Sr2MgFeO6 (No. 225) by r²SCAN+U => ε1 at 633 nm 8.5, dielectric loss factor ε″ at 633 nm wavelength 0.65
LaYGa3 (No. 63) by DFT (r2SCAN) => interband ε2 averaged over 800–2500 nm 27